Simulation summary

Crystal  Space group  measured  Method  Remark  Result
chernovite (yttrium orthoarsenate)  -  -  r2SCAN meta-GGA  -  BTE-calculated LTC along the a axis at 300 K using r2SCAN 11.11 W/mK; κL along b at 300 K (r2SCAN, phonon BTE) 11.11 W/mK; lattice thermal conductivity along the c axis at 300 K (BTE, r2SCAN) 17.98 W/mK; κ-weighted median phonon MFP (r2SCAN, BTE, 300 K) 36.9 nm; isotope-pure κph at T = 300 K, averaged over directions (BTE, r2SCAN) 13.41 W/mK; four-phonon contribution to the total scattering rate of heat-carrying phonons at 300 K (BTE, r2SCAN) 5.6 %
hexagonal barium monoaluminate  P6₃, #173  -  r2SCAN meta-GGA  -  BTE-calculated LTC along the a axis at 300 K using r2SCAN 0.98 W/mK; κL along b at 300 K (r2SCAN, phonon BTE) 0.98 W/mK; lattice thermal conductivity along the c axis at 300 K (BTE, r2SCAN) 2.25 W/mK; κ-weighted median phonon MFP (r2SCAN, BTE, 300 K) 1.0 nm; isotope-pure κph at T = 300 K, averaged over directions (BTE, r2SCAN) 1.41 W/mK; four-phonon contribution to the total scattering rate of heat-carrying phonons at 300 K (BTE, r2SCAN) 18.0 %
ordered InTe₀.₅Se₀.₅  P6̄m2, #187  -  r²SCAN+rVV10  -  BTE-calculated LTC along the a axis at 300 K using r2SCAN 7.70 W/mK; κL along b at 300 K (r2SCAN, phonon BTE) 7.70 W/mK; lattice thermal conductivity along the c axis at 300 K (BTE, r2SCAN) 0.68 W/mK; κ-weighted median phonon MFP (r2SCAN, BTE, 300 K) 67.1 nm; isotope-pure κph at T = 300 K, averaged over directions (BTE, r2SCAN) 5.45 W/mK; four-phonon contribution to the total scattering rate of heat-carrying phonons at 300 K (BTE, r2SCAN) 16.0 %
Cu₂InBSe₄  I4̄, #82  -  r2SCAN meta-GGA  -  BTE-calculated LTC along the a axis at 300 K using r2SCAN 3.39 W/mK; κL along b at 300 K (r2SCAN, phonon BTE) 3.39 W/mK; lattice thermal conductivity along the c axis at 300 K (BTE, r2SCAN) 3.31 W/mK; κ-weighted median phonon MFP (r2SCAN, BTE, 300 K) 72.5 nm; isotope-pure κph at T = 300 K, averaged over directions (BTE, r2SCAN) 3.43 W/mK; four-phonon contribution to the total scattering rate of heat-carrying phonons at 300 K (BTE, r2SCAN) 10.0 %
ZrO2  P42/nmc  thermal conductivity = 2.5 W/(m K) (tetragonal, ceramic, 293 K, Y2O3-stabilised (Y-TZP)), thermal conductivity = 2.3 W/(m K) (TZP ceramic)  r2SCAN meta-GGA  -  BTE-calculated LTC along the a axis at 300 K using r2SCAN 6.08 W/mK; κL along b at 300 K (r2SCAN, phonon BTE) 6.08 W/mK; lattice thermal conductivity along the c axis at 300 K (BTE, r2SCAN) 4.41 W/mK; κ-weighted median phonon MFP (r2SCAN, BTE, 300 K) 3.0 nm; isotope-pure κph at T = 300 K, averaged over directions (BTE, r2SCAN) 5.55 W/mK; four-phonon contribution to the total scattering rate of heat-carrying phonons at 300 K (BTE, r2SCAN) 11.8 %
Cs₂MnTe₂  Ibam, #72  -  r²SCAN+rVV10  without scattering by spins  BTE-calculated LTC along the a axis at 300 K using r2SCAN 0.55 W/mK; κL along b at 300 K (r2SCAN, phonon BTE) 0.45 W/mK; lattice thermal conductivity along the c axis at 300 K (BTE, r2SCAN) 1.14 W/mK; isotope-pure κph at T = 300 K, averaged over directions (BTE, r2SCAN) 0.71 W/mK; lattice thermal conductivity along the most conductive direction at 300 K (BTE, r2SCAN) 1.14 W/mK
Mg₃SeS₂  Cc, #9  -  r2SCAN meta-GGA  -  BTE-calculated LTC along the a axis at 300 K using r2SCAN 14.25 W/mK; κL along b at 300 K (r2SCAN, phonon BTE) 12.07 W/mK; lattice thermal conductivity along the c axis at 300 K (BTE, r2SCAN) 14.32 W/mK; κ-weighted median phonon MFP (r2SCAN, BTE, 300 K) 104.3 nm; isotope-pure κph at T = 300 K, averaged over directions (BTE, r2SCAN) 14.06 W/mK; four-phonon contribution to the total scattering rate of heat-carrying phonons at 300 K (BTE, r2SCAN) 8.3 %
ordered Mg₀.₅Cd₀.₅GeP₂  I4̄, #82  -  r²SCAN+rVV10  -  BTE-calculated LTC along the a axis at 300 K using r2SCAN 13.85 W/mK; κL along b at 300 K (r2SCAN, phonon BTE) 13.85 W/mK; lattice thermal conductivity along the c axis at 300 K (BTE, r2SCAN) 12.70 W/mK; κ-weighted median phonon MFP (r2SCAN, BTE, 300 K) 288.1 nm; isotope-pure κph at T = 300 K, averaged over directions (BTE, r2SCAN) 14.12 W/mK; four-phonon contribution to the total scattering rate of heat-carrying phonons at 300 K (BTE, r2SCAN) 9.4 %
chalcopyrite silver gallium ditelluride  -  thermal conductivity = 1 W/(m K) (chalcopyrite, 300 K)  r²SCAN+rVV10  -  BTE-calculated LTC along the a axis at 300 K using r2SCAN 1.58 W/mK; κL along b at 300 K (r2SCAN, phonon BTE) 1.58 W/mK; lattice thermal conductivity along the c axis at 300 K (BTE, r2SCAN) 1.53 W/mK; κ-weighted median phonon MFP (r2SCAN, BTE, 300 K) 43.2 nm; isotope-pure κph at T = 300 K, averaged over directions (BTE, r2SCAN) 1.57 W/mK; four-phonon contribution to the total scattering rate of heat-carrying phonons at 300 K (BTE, r2SCAN) 26.6 %
stannite CuZn₂InS₄  I4̄2m, #121  -  r²SCAN+rVV10  -  BTE-calculated LTC along the a axis at 300 K using r2SCAN 14.37 W/mK; κL along b at 300 K (r2SCAN, phonon BTE) 14.37 W/mK; lattice thermal conductivity along the c axis at 300 K (BTE, r2SCAN) 13.98 W/mK; κ-weighted median phonon MFP (r2SCAN, BTE, 300 K) 214.8 nm; isotope-pure κph at T = 300 K, averaged over directions (BTE, r2SCAN) 14.48 W/mK; r2SCAN+rVV10 four-phonon scattering fraction for heat-carrying modes at 300 K 19.3 %
pseudobrookite magnesium dititanate  -  -  r2SCAN meta-GGA  -  BTE-calculated LTC along the a axis at 300 K using r2SCAN 10.89 W/mK; κL along b at 300 K (r2SCAN, phonon BTE) 9.31 W/mK; lattice thermal conductivity along the c axis at 300 K (BTE, r2SCAN) 9.70 W/mK; κ-weighted median phonon MFP (r2SCAN, BTE, 300 K) 67.6 nm; isotope-pure κph at T = 300 K, averaged over directions (BTE, r2SCAN) 10.01 W/mK; four-phonon contribution to the total scattering rate of heat-carrying phonons at 300 K (BTE, r2SCAN) 7.0 %
AgNb₃O₈  Ibam, #72  -  r2SCAN meta-GGA  -  BTE-calculated LTC along the a axis at 300 K using r2SCAN 2.37 W/mK; κL along b at 300 K (r2SCAN, phonon BTE) 2.14 W/mK; lattice thermal conductivity along the c axis at 300 K (BTE, r2SCAN) 1.90 W/mK; κ-weighted median phonon MFP (r2SCAN, BTE, 300 K) 1.8 nm; isotope-pure κph at T = 300 K, averaged over directions (BTE, r2SCAN) 2.14 W/mK; four-phonon contribution to the total scattering rate of heat-carrying phonons at 300 K (BTE, r2SCAN) 11.3 %
stannite Cu₂BeSnS₄  -  -  r²SCAN+rVV10  -  BTE-calculated LTC along the a axis at 300 K using r2SCAN 8.04 W/mK; κL along b at 300 K (r2SCAN, phonon BTE) 8.04 W/mK; lattice thermal conductivity along the c axis at 300 K (BTE, r2SCAN) 7.41 W/mK; κ-weighted median phonon MFP (r2SCAN, BTE, 300 K) 149.6 nm; isotope-pure κph at T = 300 K, averaged over directions (BTE, r2SCAN) 7.94 W/mK; four-phonon contribution to the total scattering rate of heat-carrying phonons at 300 K (BTE, r2SCAN) 12.1 %
SrZrP2  R-3m  -  r2SCAN meta-GGA  without scattering by electrons; metallic, and in good metals electrons carry most of the heat; the lattice part leaves out scattering by electrons, so may be too high  BTE-calculated LTC along the a axis at 300 K using r2SCAN 9.26 W/mK; κL along b at 300 K (r2SCAN, phonon BTE) 9.26 W/mK; lattice thermal conductivity along the c axis at 300 K (BTE, r2SCAN) 9.07 W/mK; isotope-pure κph at T = 300 K, averaged over directions (BTE, r2SCAN) 9.42 W/mK; lattice thermal conductivity along the most conductive direction at 300 K (BTE, r2SCAN) 9.26 W/mK
wolframite-type scandium orthotantalate  -  -  r2SCAN meta-GGA  -  BTE-calculated LTC along the a axis at 300 K using r2SCAN 9.72 W/mK; κL along b at 300 K (r2SCAN, phonon BTE) 6.75 W/mK; lattice thermal conductivity along the c axis at 300 K (BTE, r2SCAN) 11.87 W/mK; κ-weighted median phonon MFP (r2SCAN, BTE, 300 K) 42.0 nm; isotope-pure κph at T = 300 K, averaged over directions (BTE, r2SCAN) 9.45 W/mK; four-phonon contribution to the total scattering rate of heat-carrying phonons at 300 K (BTE, r2SCAN) 3.3 %
lithium niobate-type magnesium metatitanate  -  MgTiO3 (R-3): thermal conductivity = 6.7 W/(m K) (ceramic, 298 K, 1.7% porosity)  r2SCAN meta-GGA  -  BTE-calculated LTC along the a axis at 300 K using r2SCAN 12.60 W/mK; κL along b at 300 K (r2SCAN, phonon BTE) 12.60 W/mK; lattice thermal conductivity along the c axis at 300 K (BTE, r2SCAN) 12.26 W/mK; κ-weighted median phonon MFP (r2SCAN, BTE, 300 K) 31.9 nm; isotope-pure κph at T = 300 K, averaged over directions (BTE, r2SCAN) 12.65 W/mK; four-phonon contribution to the total scattering rate of heat-carrying phonons at 300 K (BTE, r2SCAN) 4.0 %
ordered Cd₀.₇₅Zn₀.₂₅S  I4̄2m, #121  -  r2SCAN meta-GGA  -  BTE-calculated LTC along the a axis at 300 K using r2SCAN 9.90 W/mK; κL along b at 300 K (r2SCAN, phonon BTE) 9.90 W/mK; lattice thermal conductivity along the c axis at 300 K (BTE, r2SCAN) 9.04 W/mK; κ-weighted median phonon MFP (r2SCAN, BTE, 300 K) 172.0 nm; isotope-pure κph at T = 300 K, averaged over directions (BTE, r2SCAN) 10.01 W/mK; four-phonon contribution to the total scattering rate of heat-carrying phonons at 300 K (BTE, r2SCAN) 25.4 %
AgAsO₂  C2, #5  -  r2SCAN meta-GGA  -  BTE-calculated LTC along the a axis at 300 K using r2SCAN 1.18 W/mK; κL along b at 300 K (r2SCAN, phonon BTE) 1.34 W/mK; lattice thermal conductivity along the c axis at 300 K (BTE, r2SCAN) 1.35 W/mK; κ-weighted median phonon MFP (r2SCAN, BTE, 300 K) 15.2 nm; isotope-pure κph at T = 300 K, averaged over directions (BTE, r2SCAN) 1.29 W/mK; four-phonon contribution to the total scattering rate of heat-carrying phonons at 300 K (BTE, r2SCAN) 21.1 %
X2-Y2SiO5  C2/c  thermal conductivity = 4.4 W/(m K) (monoclinic C2/c, single crystal, 303 K, undoped), thermal conductivity = 4.4 W/(m K) (monoclinic C, single crystal)  r2SCAN meta-GGA  -  BTE-calculated LTC along the a axis at 300 K using r2SCAN 3.70 W/mK; κL along b at 300 K (r2SCAN, phonon BTE) 3.96 W/mK; lattice thermal conductivity along the c axis at 300 K (BTE, r2SCAN) 3.66 W/mK; κ-weighted median phonon MFP (r2SCAN, BTE, 300 K) 27.4 nm; isotope-pure κph at T = 300 K, averaged over directions (BTE, r2SCAN) 3.76 W/mK; four-phonon contribution to the total scattering rate of heat-carrying phonons at 300 K (BTE, r2SCAN) 7.1 %
Cu2HgSnTeS3  Cm  -  r2SCAN meta-GGA  without scattering by electrons  BTE-calculated LTC along the a axis at 300 K using r2SCAN 1.52 W/mK; κL along b at 300 K (r2SCAN, phonon BTE) 1.75 W/mK; lattice thermal conductivity along the c axis at 300 K (BTE, r2SCAN) 1.34 W/mK; isotope-pure κph at T = 300 K, averaged over directions (BTE, r2SCAN) 1.50 W/mK; lattice thermal conductivity along the most conductive direction at 300 K (BTE, r2SCAN) 1.75 W/mK
CaIn₂P₂  P6₃/mmc, #194  -  r²SCAN+rVV10  -  BTE-calculated LTC along the a axis at 300 K using r2SCAN 6.91 W/mK; κL along b at 300 K (r2SCAN, phonon BTE) 6.91 W/mK; lattice thermal conductivity along the c axis at 300 K (BTE, r2SCAN) 5.99 W/mK; κ-weighted median phonon MFP (r2SCAN, BTE, 300 K) 96.7 nm; isotope-pure κph at T = 300 K, averaged over directions (BTE, r2SCAN) 6.63 W/mK; four-phonon contribution to the total scattering rate of heat-carrying phonons at 300 K (BTE, r2SCAN) 5.5 %
K2MnS2  Ibam  -  r²SCAN+rVV10  without scattering by spins  BTE-calculated LTC along the a axis at 300 K using r2SCAN 1.82 W/mK; κL along b at 300 K (r2SCAN, phonon BTE) 1.17 W/mK; lattice thermal conductivity along the c axis at 300 K (BTE, r2SCAN) 2.86 W/mK; isotope-pure κph at T = 300 K, averaged over directions (BTE, r2SCAN) 1.96 W/mK; lattice thermal conductivity along the most conductive direction at 300 K (BTE, r2SCAN) 2.86 W/mK
β-gallium oxide hydroxide  Pmn2₁, #31  -  r2SCAN meta-GGA  -  BTE-calculated LTC along the a axis at 300 K using r2SCAN 17.12 W/mK; κL along b at 300 K (r2SCAN, phonon BTE) 9.84 W/mK; lattice thermal conductivity along the c axis at 300 K (BTE, r2SCAN) 10.44 W/mK; κ-weighted median phonon MFP (r2SCAN, BTE, 300 K) 31.9 nm; isotope-pure κph at T = 300 K, averaged over directions (BTE, r2SCAN) 12.58 W/mK; four-phonon contribution to the total scattering rate of heat-carrying phonons at 300 K (BTE, r2SCAN) 4.5 %
Li₂HgSiO₄  I4̄2m, #121  -  r2SCAN meta-GGA  -  BTE-calculated LTC along the a axis at 300 K using r2SCAN 4.77 W/mK; κL along b at 300 K (r2SCAN, phonon BTE) 4.77 W/mK; lattice thermal conductivity along the c axis at 300 K (BTE, r2SCAN) 3.08 W/mK; κ-weighted median phonon MFP (r2SCAN, BTE, 300 K) 7.6 nm; isotope-pure κph at T = 300 K, averaged over directions (BTE, r2SCAN) 4.24 W/mK; four-phonon contribution to the total scattering rate of heat-carrying phonons at 300 K (BTE, r2SCAN) 17.9 %